Calculated properties

According to r²SCAN, a Zn atom (bonded to 4 O; 3.19 Å from the defect) (the lower in shift of 2 such) at an O vacancy holding two H (charge 0; as two H on metals; the missing O was bonded to 2 In and 1 Ga; nearest metals Ga at 1.8 Å, In at 2.1 Å, Zn at 3.0 Å, In at 3.2 Å and Zn at 3.4 Å) in amorphous In-Ga-Zn oxide (In:Ga:Zn = 5:1:6) (remark: not checked against measurements; a learned potential made the glass; includes a lasting rearrangement of the glass; with the core hole its sign may differ) has an initial-state chemical shift of the Zn 1s binding energy from its mean in the defect-free film of 0.03 eV and a Zn 1s binding energy shift without final-state effects, relative to the same atom in the absence of the defect of 0.03 eV.
According to r²SCAN, a Zn atom (bonded to 4 O; 2.78 Å from the defect) at an O vacancy (charge +2; the missing O was bonded to 1 In, 1 Ga and 1 Zn; nearest metals Ga at 1.8 Å, Zn at 1.8 Å, In at 2.2 Å, Zn at 2.8 Å and Zn at 3.3 Å) in low-density a-InGaZnO<sub>4</sub> model with ρ = 5.53 g·cm⁻³ (remark: not checked against measurements; a learned potential made the glass; without the cell's charged background, about 0.2 eV higher per unit of positive charge; with the core hole its sign may differ) has an initial-state chemical shift of the Zn 1s binding energy from its mean in the defect-free film of 0.03 eV and a Zn 1s binding energy shift without final-state effects, relative to the same atom in the absence of the defect of 0.02 eV.
According to r²SCAN, a Zn atom (bonded to 4 O; 3.84 Å from the defect) at an O vacancy holding one H (charge +1; as H on metal; the missing O was bonded to 2 Ga and 1 Zn; nearest metals Ga at 1.8 Å, Zn at 1.9 Å, Ga at 2.6 Å, Ga at 2.7 Å and Ga at 3.7 Å) in amorphous In-Ga-Zn-O (In:Ga:Zn = 2:1:1) (remark: not checked against measurements; a learned potential made the glass; without the cell's charged background, about 0.2 eV higher per unit of positive charge; with the core hole its sign may differ) has an initial-state chemical shift of the Zn 1s binding energy from its mean in the defect-free film of -0.29 eV and a Zn 1s binding energy shift without final-state effects, relative to the same atom in the absence of the defect of -0.06 eV.
At the r²SCAN level, a Zn atom (bonded to 4 O; 3.81 Å from the defect) at an O vacancy (charge +2; the missing O was bonded to 2 Ga and 1 Zn; nearest metals Zn at 2.6 Å, Ga at 3.0 Å, Zn at 3.1 Å, Ga at 3.1 Å and In at 3.1 Å) in amorphous In-Ga-Zn-O (In:Ga:Zn = 1:1:4) (remark: not checked against measurements; a learned potential made the glass; includes a lasting rearrangement of the glass; without the cell's charged background, about 0.2 eV higher per unit of positive charge; with the core hole its sign may differ) shows an initial-state chemical shift of the Zn 1s binding energy from its mean in the defect-free film of -0.24 eV and a Zn 1s binding energy shift without final-state effects, relative to the same atom in the absence of the defect of -0.14 eV.
At the r²SCAN level, a Zn atom (with a share of the trapped electrons; neighbours O at 2.07, 2.17 and 2.21 Å; H at 1.74 Å; nearest metal Zn at 2.43 Å; 1.69 Å from the defect) at an O vacancy holding one H (charge -1; as H on metal; the missing O was bonded to 4 Zn; nearest metals Zn at 1.7 Å, Zn at 2.1 Å, Zn at 2.2 Å, Zn at 2.7 Å and Ga at 3.1 Å) in gallium zinc oxide (amorphous, 1 Ga per 5 Zn) (remark: not checked against measurements; a learned potential made the glass; it may ionize in a larger cell; metals trap two of the electrons, and in HSE06 such forms are almost never as stable as charge +1; without the cell's charged background, about 0.2 eV higher per unit of positive charge; with the core hole its sign may differ) shows an initial-state chemical shift of the Zn 1s binding energy from its mean in the defect-free film of 0.75 eV and a Zn 1s binding energy shift without final-state effects, relative to the same atom in the absence of the defect of 0.16 eV.
According to r²SCAN, a Zn atom (bonded to 4 O; to 3 O without the defect; 2.63 Å from the defect) at interstitial H (charge -1; as a hydroxyl; nearest metals Zn at 2.4 Å, Zn at 2.5 Å, Zn at 2.6 Å, Zn at 2.6 Å and Zn at 2.7 Å) in indium zinc oxide (amorphous, 1 In per 3 Zn) (remark: not checked against measurements; a learned potential made the glass; it may ionize in a larger cell; metals trap two of the electrons, and in HSE06 such forms are almost never as stable as charge +1; without the cell's charged background, about 0.2 eV higher per unit of positive charge; with the core hole its sign may differ) has an initial-state chemical shift of the Zn 1s binding energy from its mean in the defect-free film of 0.11 eV and a Zn 1s binding energy shift without final-state effects, relative to the same atom in the absence of the defect of -0.53 eV.
At the r²SCAN level, a Zn atom (bonded to 4 O; 3.45 Å from the defect) at interstitial H (charge -1; as H on metal; nearest metals Zn at 1.6 Å, Zn at 1.7 Å, Zn at 2.4 Å, Zn at 2.6 Å and Zn at 3.1 Å) in amorphous In-Zn oxide (In:Zn = 1:5) (remark: not checked against measurements; a learned potential made the glass; usually not the lowest form at this charge; without the cell's charged background, about 0.2 eV higher per unit of positive charge; with the core hole its sign may differ) shows an initial-state chemical shift of the Zn 1s binding energy from its mean in the defect-free film of -0.44 eV and a Zn 1s binding energy shift without final-state effects, relative to the same atom in the absence of the defect of 0.08 eV.
According to r²SCAN, a Zn atom (bonded to 3 O and 1 H; to 4 O without the defect; 1.73 Å from the defect) at an O vacancy holding one H (charge -1; as H on metal; the missing O was bonded to 1 Ga and 3 Zn; nearest metals Ga at 1.5 Å, Zn at 1.7 Å, Zn at 1.8 Å, Zn at 2.0 Å and Ga at 3.3 Å) in gallium zinc oxide (amorphous, 1 Ga per 1 Zn) (remark: not checked against measurements; a learned potential made the glass; metals trap two of the electrons, and in HSE06 such forms are almost never as stable as charge +1; without the cell's charged background, about 0.2 eV higher per unit of positive charge; with the core hole its sign may differ) has an initial-state chemical shift of the Zn 1s binding energy from its mean in the defect-free film of 0.40 eV and a Zn 1s binding energy shift without final-state effects, relative to the same atom in the absence of the defect of 0.73 eV.
According to r²SCAN, a Zn atom (bonded to 4 O; to 5 O without the defect; 2.18 Å from the defect) at an O vacancy holding two H (charge 0; as two H on metals; the missing O was bonded to 2 In and 1 Zn; nearest metals In at 2.1 Å, In at 2.1 Å, Zn at 2.2 Å, In at 3.2 Å and Zn at 3.2 Å) in amorphous In-Ga-Zn-O (In:Ga:Zn = 5:1:3) (remark: not checked against measurements; a learned potential made the glass; with the core hole its sign may differ) has an initial-state chemical shift of the Zn 1s binding energy from its mean in the defect-free film of 0.21 eV and a Zn 1s binding energy shift without final-state effects, relative to the same atom in the absence of the defect of 0.40 eV.
At the r²SCAN level, a Zn atom (bonded to 4 O; 3.20 Å from the defect) at interstitial H (charge -1; as a hydroxyl; nearest metals Zn at 2.2 Å, In at 2.4 Å, In at 2.6 Å, Ga at 2.7 Å and Zn at 3.2 Å) in amorphous In-Ga-Zn-O (In:Ga:Zn = 4:1:1) (remark: not checked against measurements; a learned potential made the glass; the structure isn't a minimum in HSE06; metals trap two of the electrons, and in HSE06 such forms are almost never as stable as charge +1; includes a lasting rearrangement of the glass; without the cell's charged background, about 0.2 eV higher per unit of positive charge; with the core hole its sign may differ) shows an initial-state chemical shift of the Zn 1s binding energy from its mean in the defect-free film of -0.18 eV and a Zn 1s binding energy shift without final-state effects, relative to the same atom in the absence of the defect of -0.07 eV.
At the r²SCAN level, a Zn atom (bonded to 4 O; 3.37 Å from the defect) at an O vacancy (charge +2; the missing O was bonded to 2 In and 2 Zn; nearest metals In at 2.2 Å, Zn at 2.3 Å, Zn at 2.4 Å, In at 2.6 Å and Zn at 3.4 Å) in indium zinc oxide (amorphous, 1 In per 2 Zn) (remark: not checked against measurements; a learned potential made the glass; includes a lasting rearrangement of the glass; without the cell's charged background, about 0.2 eV higher per unit of positive charge; with the core hole its sign may differ) shows an initial-state chemical shift of the Zn 1s binding energy from its mean in the defect-free film of -0.07 eV and a Zn 1s binding energy shift without final-state effects, relative to the same atom in the absence of the defect of 0.18 eV.
At the r²SCAN level, a Zn atom (bonded to 4 O; 3.62 Å from the defect) at an O vacancy (charge +2; the missing O was bonded to 3 In and 1 Zn; nearest metals In at 2.4 Å, In at 2.5 Å, In at 2.6 Å, Zn at 2.8 Å and In at 3.5 Å) in amorphous In-Ga-Zn-O (In:Ga:Zn = 3:1:2) (remark: not checked against measurements; a learned potential made the glass; without the cell's charged background, about 0.2 eV higher per unit of positive charge; with the core hole its sign may differ) shows an initial-state chemical shift of the Zn 1s binding energy from its mean in the defect-free film of 0.07 eV and a Zn 1s binding energy shift without final-state effects, relative to the same atom in the absence of the defect of -0.01 eV.